DFT results

acac-release step SiH2OC(CH3)(CHC(CH3)(O))* ⟶ acac* + SiH2* at the Rh(211) surface, acac: acetylacetonate; RPBE//rev-vdW-DF2 (remark: the barrier may be too low, as DFT didn't follow the whole path); E_TS − E_IS, with the adsorbed reactant as initial state: 0.59 eV
loss of one I atom from adsorbed Al(CH3)2ClI to the surface, forming Al(CH3)2Cl* and I*, on Al-terminated CuAl2(001) (θ phase); rev-vdW-DF2 (remark: this method missed its lab check; the saddle has no imaginary mode on a rigid slab); E_TS − E_IS, with the adsorbed reactant as initial state: 0.07 eV
the reaction Ti(CH3CH(CH3)O)4* → Ti(CH3CH(CH3)O)3(CH3C(CH3)O)* + H* on Al-terminated Al3Ti(110); rev-vdW-DF2 (remark: this method missed its lab check); E_TS − E_IS, with the adsorbed reactant as initial state: 1.69 eV; E_TS relative to the gas-phase reactant: -1.52 eV
dissociation step *Al(C2H5)2Cl → *Al(C2H5)Cl + *C2H5 on the (110) facet of RhAl terminated by both Al and Rh; r2SCAN+rVV10//rev-vdW-DF2 (remark: the same calculation in rev-vdW-DF2 missed its lab check); E_TS − E_IS, with the adsorbed reactant as initial state: 0.29 eV; E_TS relative to the gas-phase reactant: -1.77 eV
BH3* → BH2* + H* on Mo(110) already carrying 6.2 × 10¹⁴ Br adatoms/cm², supercell area of 1.12 nm²; RPBE//rev-vdW-DF2; E_TS − E_IS, with the adsorbed reactant as initial state: 0.17 eV; transition-state energy relative to the separately adsorbed products: 0.44 eV; ΔE_TS relative to the clean surface (gas-phase reference for both): 0.60 eV
reaction RuCp(CO)* → Ru(Cp)* + CO* on Ru(10-15); optB88-vdW//rev-vdW-DF2 (remark: the same calculation in rev-vdW-DF2 missed its lab check); E_TS − E_IS, with the adsorbed reactant as initial state: 0.28 eV
elementary step Cu(acac)2* → Cu(CH3C(O)CHC(CH2)O)(acac)* + H* over Cu(111), acac: acetylacetonate; r2SCAN+rVV10//rev-vdW-DF2 (remark: the same calculation in rev-vdW-DF2 missed its lab check); E_TS − E_IS, with the adsorbed reactant as initial state: 0.97 eV; E_TS relative to the gas-phase reactant: -1.03 eV
the reaction CHCCH* → CHC* + CH* on Ni/Si-terminated NiSi(111) precovered with 10.4 Si per nm², 1.16 nm² cell; rev-vdW-DF2 (remark: this method missed its lab check on clean surfaces' barriers; the surface itself rearranges); E_TS − E_IS, with the adsorbed reactant as initial state: 2.26 eV; transition-state energy relative to the separately adsorbed products: 2.39 eV; ΔE_TS relative to the clean surface (gas-phase reference for both): 0.50 eV
reaction Al(dmap)* → Al* + dmap* on Al/Ni-terminated NiAl(110), dmap: 1-dimethylamino-2-propoxide; r2SCAN+rVV10//rev-vdW-DF2 (remark: the same calculation in rev-vdW-DF2 missed its lab check; DFT didn't follow the whole path); E_TS − E_IS, with the adsorbed reactant as initial state: 2.07 eV
elementary step POF3* + * → PF3* + O* on Ir(111); rev-vdW-DF2 (remark: this method missed its lab check); E_TS − E_IS, with the adsorbed reactant as initial state: 0.02 eV; E_TS relative to the gas-phase reactant: -0.40 eV
the reaction O2* → 2 O* on Si-terminated tetragonal MoSi2(112) precovered with 12.1 O per nm², 1.24 nm² cell; rev-vdW-DF2 (remark: this method missed its lab check on clean surfaces' barriers; the surface itself rearranges; it may split as it lands; the layer has a lower arrangement that the search missed; the layer rearranges into a higher form than its reference, and a lower one may exist; may include a further rebuilding of the surface; the path may rise further; only an estimate, as no saddle converged); E_TS − E_IS, with the adsorbed reactant as initial state: 0.79 eV
bond-breaking step that turns adsorbed SiHCl3 into adsorbed SiCl3 plus hydrogen adatom on Co/Si-terminated CoSi(100); optB88-vdW//rev-vdW-DF2 (remark: the same calculation in rev-vdW-DF2 missed its lab check; a pose with a barely broken bond is lower; it probably has a faster way to split; an earlier saddle may be higher; further bonds break past the saddle); E_TS − E_IS, with the adsorbed reactant as initial state: 0.15 eV
N(CH3)2* → CH3NCH2* + H* on the Al-terminated RuAl(100) surface; rev-vdW-DF2 (remark: this method missed its lab check); E_TS − E_IS, with the adsorbed reactant as initial state: 1.18 eV
SiH3SiH2* → SiH3* + SiH2* on Si-terminated RhSi(011) (MnP-type, b < a < c); r2SCAN+rVV10//rev-vdW-DF2 (remark: the same calculation in rev-vdW-DF2 missed its lab check; an adsorbate has partly split; the saddle has no imaginary mode on a rigid slab; the saddle is mainly another motion than the bond's breaking); E_TS − E_IS, with the adsorbed reactant as initial state: 0.53 eV
the reaction Ti(N(CH3)2)3(Cp)* → Ti(N(CH3)2)2(Cp)* + N(CH3)2* on Si-terminated C49-TiSi2(021) (axes a < c < b); r2SCAN+rVV10//rev-vdW-DF2 (remark: the same calculation in rev-vdW-DF2 missed its lab check); E_TS − E_IS, with the adsorbed reactant as initial state: 0.61 eV; E_TS relative to the gas-phase reactant: -0.79 eV
splitting of adsorbed Ta(NH3)Br into adsorbed Ta(NH2)Br and one hydrogen adatom on the nitrogen-terminated (10-11) plane of epsilon-phase TaN; r2SCAN+rVV10//rev-vdW-DF2 (remark: the same calculation in rev-vdW-DF2 missed its lab check); E_TS − E_IS, with the adsorbed reactant as initial state: 0.56 eV
the reaction CH3C(CH2)NC(CH3)NC(CH3)CH3* → CH3C(CH2)NC(CH3)NC(CH2)CH3* + H* on Ni-terminated δ-Ni2Si(100) (axes b < a < c); optB88-vdW//rev-vdW-DF2 (remark: the same calculation in rev-vdW-DF2 missed its lab check); E_TS − E_IS, with the adsorbed reactant as initial state: 0.51 eV; E_TS relative to the gas-phase reactant: -2.32 eV
the reaction Al(CH3)2ClI* → Al(CH3)2Cl* + I* on Al-terminated Al3Ta(110); rev-vdW-DF2 (remark: this method missed its lab check; an earlier saddle may be higher; only an estimate, as no saddle converged); E_TS − E_IS, with the adsorbed reactant as initial state: 0.03 eV
bond-breaking step that turns adsorbed CH3CHCHC into adsorbed CH2CHCHC plus hydrogen adatom on Al/Sc-terminated Al3Sc(111); rev-vdW-DF2 (remark: this method missed its lab check); E_TS − E_IS, with the adsorbed reactant as initial state: 0.81 eV
surface reaction Mo(OH)Cl4(ads) → MoOCl4(ads) + H(ads) on the Mo/N-terminated (001) plane of β-Mo2N; rev-vdW-DF2 (remark: this method missed its lab check); E_TS − E_IS, with the adsorbed reactant as initial state: 1.11 eV
reaction SiCl2I* → SiCl2* + I* on Ru/Si-terminated CsCl-type RuSi(110); r2SCAN+rVV10//rev-vdW-DF2 (remark: the same calculation in rev-vdW-DF2 missed its lab check; the saddle has no imaginary mode on a rigid slab); E_TS − E_IS, with the adsorbed reactant as initial state: 0.22 eV
reaction NiCp(NO)* → Ni(NO)* + (Cp)* on Si-terminated NiSi2(111); r2SCAN+rVV10//rev-vdW-DF2 (remark: the same calculation in rev-vdW-DF2 missed its lab check); E_TS − E_IS, with the adsorbed reactant as initial state: 0.38 eV; E_TS relative to the gas-phase reactant: -1.46 eV
H2O* → OH* + H* on the Si-terminated NbSi2(10-12) surface; optB88-vdW//rev-vdW-DF2 (remark: the same calculation in rev-vdW-DF2 missed its lab check; a lower path, on which other bonds change too, may exist); E_TS − E_IS, with the adsorbed reactant as initial state: 0.65 eV; E_TS relative to the gas-phase reactant: 0.18 eV
the reaction BF* → B* + F* on W(110); rev-vdW-DF2 (remark: this method missed its lab check); E_TS − E_IS, with the adsorbed reactant as initial state: 1.37 eV